Simulation summary

[PET-OMat-S (machine-learned potential)] ordered Hf0.25Zr0.75O2 (space group P-4m2), +1.5% biaxial strain in the (100) plane: average volume per atom = 11.7 Å3/atom
[GGA-PBEsol] MnI2, sheet (remark: not the ground state): mean 2D Young's modulus = 30.01 N/m, maximum local spin moment = 4.241 μB